DFT-PBEsol gives gamma′-Co4N ([111] axis strained by +2.4%, remaining dimensions unchanged) a net moment of 1.25 μB per atom.